PBEsol predicts that O6Pb2SiTi (P4/mmm) has an incompressibility of 197 GPa.

PBEsol predicts that AlTaW (Fmm2) has an incompressibility of 202 GPa.

PBEsol gives Sr4AuGa (P4/mmm) an incompressibility of 22 GPa.

PET-OMAD-S (machine-learned potential) gives Hg3Zn2SeTe4 (R3m) an incompressibility of 45 GPa.

LDA predicts that HgPb2SSe2 (Imm2) has an incompressibility of 65 GPa.

MACE-MPA-0 (machine-learned potential) gives AsBeCaH (P3m1) an incompressibility of 68 GPa.

PET-OMat-S (machine-learned potential) gives La2Al2Se3S (Pm) an incompressibility of 54 GPa.

MACE-MPA-0 (machine-learned potential) gives CHf3N3Ru (Pm-3m) an incompressibility of 257 GPa.

PET-OMat-S (machine-learned potential) predicts that Hg4SSe2Te (P3m1) has an incompressibility of 40 GPa.

PET-OMat-S (machine-learned potential) predicts that AgCl6KSn (P312) has an incompressibility of 13 GPa.

PBEsol gives TaNbPdNi (P4mm) an incompressibility of 217 GPa.

PET-OMAD-S (machine-learned potential) predicts that As7Ga2In5 (I-4m2) has an incompressibility of 54 GPa.

MACE-MPA-0 (machine-learned potential) predicts that Y2Zn (I4/mcm) has an incompressibility of 43 GPa.

PBEsol gives BiNbRu (F-43m) an incompressibility of 167 GPa.

r²SCAN gives La2FeNiO6 (R-3) (remark: doubtful) an incompressibility of 181 GPa.

PET-OMat-S+D3(BJ) (machine-learned potential) predicts that InGaSe2I2 (Cm) has an incompressibility of 15 GPa.

PBEsol predicts that Al2Ir (Immm) has an incompressibility of 194 GPa.

PET-OMat-S (machine-learned potential) gives NiSbSn (R-3m) an incompressibility of 77 GPa.

PET-MAD-S 1.6 (machine-learned potential) gives Ag3Mg2Sc2 (R-3m) an incompressibility of 56 GPa.

MACE-MPA-0 (machine-learned potential) gives AgCsO3Sn2 (C2) an incompressibility of 15 GPa.

LDA gives TaNi2Sn (Fm-3m) an incompressibility of 215 GPa.

PBEsol gives MgS3Sr2 (P-3m1) an incompressibility of 60 GPa.

r²SCAN gives CaF6LiSc (P3) an incompressibility of 96 GPa.

HSE06 predicts that AuInSn2 (P4/mmm) has an incompressibility of 55 GPa.

optB88-vdW gives Y3OsZn2 (P4/mmm) an incompressibility of 78 GPa.

PET-OMat-S (machine-learned potential) predicts that AgRh2V (Ama2) has an incompressibility of 174 GPa.

PBEsol predicts that AsGeK (P63mc) has an incompressibility of 35 GPa.

SevenNet-l3i5 (machine-learned potential) predicts that O12Ta2Y5 (C2/m) has an incompressibility of 150 GPa.

PBEsol predicts that Ca3MgCdAl (I4/mmm) has an incompressibility of 34 GPa.

PBEsol gives As2BaBi (C2/m) an incompressibility of 32 GPa.

PBEsol predicts that N2RuSr2 (I4/mmm) has an incompressibility of 73 GPa.

PBEsol gives rock-salt GaAs (Fm-3m) an incompressibility of 83 GPa. When GaAs (F-43m) is measured, the bulk modulus is 74.8 GPa (single crystal, 300 K, from single-crystal elastic constants).